Simulation summary

formula  symmetry  theory  lowest optical phonon at the zone centre (negative if imaginary) [cm⁻¹]
In6GaNAs6  R3m  PET-OMat-S (machine-learned potential)  -99.41
cubic Ag2O  -  GGA-PBE  36.92
ilmenite-type ZnGeO3  -  rigid-ion Morse (force field)  151.6
GeSi3  P3m1  CHGNet 0.3.0 (machine-learned potential)  93.99